When the (110) surface of IrNiSi (space group F-43m) (3.8 Å film) is calculated with BLYP (remark: doubtful: it includes the strain energy of another functional's geometry), the E_surf is 1.47 J/m^2. When CoNi3Cu3 (11-20) (space group #160) (3.7 Å film) is calculated with GGA-PBEsol, the E_surf is 2.40 J/m^2. We ran r²SCAN on the (001) surface of BaSnS3 (space group Pnma) (14.5 Å film) and found that its E_surf is 0.62 J/m^2. When the (100) surface of ScSeS (space group P21) (3.7 Å film) is calculated with r²SCAN+D3(BJ)-ATM (remark: doubtful: it includes the strain energy of another functional's geometry), the E_surf is 0.65 J/m^2. We ran r²SCAN on ordered Mg0.5Cd0.5S0.5Se0.5 (010) (space group #6) (18.7 Å film) and found that its E_surf is 0.50 J/m^2. We ran r²SCAN on LaOH (110) (space group #216) (6.0 Å film) and found that its E_surf is 0.85 J/m^2. We ran r²SCAN on TaV2Ge6 (001) (space group #21) (6.6 Å film) and found that its E_surf is 1.47 J/m^2. When the (001) surface of TaNb2W8 (space group C2/m) (20.6 Å film) is calculated with N12 (remark: doubtful: it includes the strain energy of another functional's geometry), the E_surf is 3.77 J/m^2. We ran r²SCAN on the (11-20) surface of CoPtGe4 (space group R-3m) (4.1 Å film) and found that its E_surf is 1.03 J/m^2. We ran r²SCAN on BaAlSiF (100) (space group #129) (8.4 Å film) and found that its E_surf is 0.75 J/m^2. We ran GGA-PBEsol on the (100) surface of GaAl4P4As (space group Imm2) (7.8 Å film) and found that its E_surf is 0.93 J/m^2. We ran r²SCAN on Co2Pt3Cu (101) (space group #123) (10.4 Å film) (remark: doubtful: it includes the strain energy of another functional's geometry) and found that its E_surf is 2.03 J/m^2. When the (0001) surface of TaW2Mo2 (space group R-3m) (13.7 Å film) is calculated with HSE06 (remark: doubtful: it includes the strain energy of another functional's geometry), the E_surf is 3.41 J/m^2. We ran PET-OMAD-S (machine-learned potential) on Hf2Ta2C3 (001) (space group #12) (15.9 Å film) and found that its E_surf is 2.37 J/m^2. We ran HSE06 on Mg4Ag3Sn (11-20) (space group #166) (4.7 Å film) (remark: doubtful: it includes the strain energy of another functional's geometry) and found that its E_surf is 0.68 J/m^2. When SmNi2B2C (100) (space group #139) (7.2 Å film) is calculated with HSE06 (remark: doubtful: it includes the strain energy of another functional's geometry), the E_surf is 1.88 J/m^2. When Sc6Al2O (111) (space group #225) (5.1 Å film) is calculated with r²SCAN, the E_surf is 1.41 J/m^2. When CaPtGa2 (010) (space group #63) (5.0 Å film) is calculated with r²SCAN, the E_surf is 0.97 J/m^2. We ran optB88-vdW on ZnAl (100) (space group #129) (9.8 Å film) (remark: doubtful: it includes the strain energy of another functional's geometry) and found that its E_surf is 0.79 J/m^2. When the (110) surface of RhNiZn2 (space group Fm-3m) (8.2 Å film) is calculated with GGA-PBEsol, the E_surf is 1.88 J/m^2. When Ir4CuAl5 (110) (space group #123) (6.3 Å film) is calculated with SOGGA (remark: doubtful: it includes the strain energy of another functional's geometry), the E_surf is 2.22 J/m^2. We ran r²SCAN on NaGeBiTe3 (11-20) (space group #156) (6.5 Å film) and found that its E_surf is 0.39 J/m^2. When Cs5CuAs2 (10-10) (space group #166) (8.8 Å film) is calculated with HSE06 (remark: doubtful: it includes the strain energy of another functional's geometry), the E_surf is 0.22 J/m^2. When Y3Sc7 (010) (space group #12) (9.4 Å film) is calculated with GGA-PBEsol, the E_surf is 1.17 J/m^2. We ran SG4 on the (100) surface of alpha-WB (space group I41/amd) (7.8 Å film) (remark: doubtful: it includes the strain energy of another functional's geometry) and found that its E_surf is 4.14 J/m^2. When double perovskite Sr2CuOsO6 (100) (10.7 Å film) is calculated with SevenNet-0 (machine-learned potential), the E_surf is 0.61 J/m^2. We ran PET-MAD-S 1.6 (machine-learned potential) on Mg6InGa5 (010) (space group #12) (6.4 Å film) (remark: doubtful) and found that its E_surf is 0.71 J/m^2. We ran r²SCAN+rVV10 on PbAl2ZrO6 (11-20) (space group #164) (5.2 Å film) and found that its E_surf is 0.87 J/m^2. We ran r²SCAN on TiV2 (110) (space group #139) (10.7 Å film) and found that its E_surf is 2.37 J/m^2. We ran HSE06 on Co3Sn4 (10-11) (space group #166) (10.3 Å film) (remark: doubtful: it includes the strain energy of another functional's geometry) and found that its E_surf is 1.25 J/m^2. We ran PET-MAD-S 1.6 (machine-learned potential) on LaRhGa (10-10) (space group #189) (18.4 Å film) and found that its E_surf is 1.09 J/m^2. We ran HSE06 on ordered ZrIn0.5Al0.5 (110) (space group #123) (4.3 Å film) (remark: doubtful: it includes the strain energy of another functional's geometry) and found that its E_surf is 1.54 J/m^2.